Simulation summary

Within PBEsol on r2SCAN geometries, one impact of a neutral 25 eV Xe atom on monolayer of MoS2 (incident along the normal, aimed at a point 0.1 Å from the highest Mo atom, on a line that passes 1.77 Å from S at the top and 1.80 Å from S at the top, slab at 0 K, at the moment of the greatest force on the projectile) (remark: not checked against measurements; one trajectory, not a mean) is found to have a PE vs. resting slab + distant projectile of 9.64 eV.
Vacancy-assisted Pt migration in tetragonal titanium tantalum nitride (TiTaN2) in I41/amd, No. 141 (ordered alloy, substitutional on the N site, paired with a N vacancy) was studied in r2SCAN, where its net Bader charge of the Pt atom in the transition state equals -1.43 e, its magnetic moment of Pt at the transition state equals 0 μB, its V_rel (saddle point) equals 19.1 Å^3, its minimum Pt-Ti distance at the transition state equals 2.36 angstrom, its minimum Pt-Ta distance at the transition state equals 2.45 angstrom and its minimum Pt-N distance at the transition state equals 2.93 angstrom.
Within PBEsol, the Cl-decorated Σ17 [001](530) symmetric tilt GB of bcc-W (1.14 solute atoms/nm²) (remark: the same calculation in r2SCAN missed its lab check) is found to have an E_seg at the most stable site (reference: most stable site in bulk W, negative = bound) of -2.35 eV.
An ordered monolayer of the carboxylic acid C12H24O2 (R-COOH → RCOO* + ½ H2, R = undecyl) on bare (111)-oriented platinum surface (5 molecules/nm², 1 per cell) was studied in BEEF-vdW on rev-vdW-DF2 geometries (remark: this kind of calculation missed its lab check; such changes were mostly too negative), where its work function change upon coating equals -1.93 eV.
Within r2SCAN, a Zn atom (bonded to 3 O; to 4 O without the defect; 3.34 Å from the defect) at an O vacancy holding one H (charge +1; as H on metal; the missing O was bonded to 1 Ga and 3 Zn; nearest metals Zn at 1.7 Å, Zn at 2.3 Å, Zn at 2.5 Å, Zn at 2.6 Å and Ga at 3.3 Å) in amorphous Ga-Zn oxide (Ga:Zn = 1:2) (remark: not checked against measurements; a learned potential made the glass; includes a lasting rearrangement of the glass; without the cell's charged background, about 0.2 eV higher per unit of positive charge; with the core hole its sign may differ) is found to have an initial-state ΔBE(Zn 1s) vs. the Zn mean in the defect-free film of 0.25 eV and an initial-state ΔBE(Zn 1s) vs. the same atom without the defect of 0.79 eV.
Within ωB97M-V/SMD//B3LYP-D4, neutral aqueous hydrolysis of Si(OH)3–Ge(GeH3)3 (a cluster mimicking SiGe) at the Si–Ge bond (+3 explicit H2O, pure H2O, associative) (remark: this method missed its lab check) is found to have a ΔGRC relative to isolated reactants (T = 25 °C) of 0.7 kJ/mol, a Gibbs free energy of the first transition state (Si-O bond formation) relative to the separated reactants at 25 °C of 51.1 kJ/mol, a free-energy difference at 25 °C (first intermediate, an adduct, minus separated reactants) of 45.9 kJ/mol, a free energy of the second transition state (Si–Ge bond breaking) relative to the isolated reactants at 25 °C of 59.9 kJ/mol, a Gibbs energy of the 2nd intermediate with respect to the infinitely separated reactants at 25 °C (bond ruptured, new group attached to the centre) of 41.0 kJ/mol and a Gibbs energy ΔG of transition state 3 (hydrogen transfer step) with respect to infinitely separated reactants at 25 °C of 61.0 kJ/mol.
Zn diffusing along the (10-11)[1-210] STGB of hcp Ru was studied in RPBE (remark: the same calculation in r2SCAN missed its lab check), where its E(substitutional Zn) − E(most stable Zn state there) equals 0.00 eV and its energy of substitutional Zn paired with an Ru-site vacancy, relative to the lowest-energy Zn state there equals 1.80 eV.
Sc_Hf in ferroelectric orthorhombic HfO2 (charge 0, spin 1/2, about C1 symmetry, nucleus: O with 2 Hf at 2.02 to 2.11 Å and 1 Sc at 2.16 Å, 2.68 Å from the atom with the most spin) was studied in HSE06 (remark: a lower, rearranged state exists; the electron may be partly the host's own), where its ¹⁷O Fermi contact term equals -5.61 MHz, its anisotropic part b of the ¹⁷O hyperfine interaction (A∥ = a_iso + 2b) equals -6.90 MHz, its site spin magnetisation (Voronoi-cell integration) equals 0.038 electrons, its s contribution to the site's PAW-sphere spin magnetisation equals 0.001 electrons and its site-projected net spin of p character (PAW sphere) equals 0.035 electrons.